Simulation summary

Q: What does transition-state theory on rev-vdW-DF2//r²SCAN+rVV10 (no better than guessing on published processes) give for the initial uptake of bis(ethylcyclopentadienyl)ruthenium with no inhibitor on bare Ru(0001) versus methylated amorphous SiO2 (a model of SiOCH), with 2.8 Si-CH3 and 1.4 OH per nm² (precursor at 10 Pa) (remark: this method missed its lab check on sticking probabilities; first steps on ideal surfaces, not a film's selectivity; one patch of a glass that a learned potential made; the slab may have a lower form; this approach missed its lab check on selectivity; uptake on Ru(0001) may be too high; uptake on SiOCH may be too high)?
A: The base-10 logarithm of the uptake rate on Ru(0001) relative to SiOCH at 250 °C is 17.8 and the base-10 logarithm of the uptake rate on Ru(0001) relative to SiOCH at 350 °C is 15.0.